First-principles data

Hf2AlN MAX phase in P63/mmc, (10-12) surface by r2SCAN+rVV10 => surface energy per unit area 2.2 J/m^2
Cd₄F₇NO₃ in Cm by HSE06+D3 => calculated band-gap energy 4.3 eV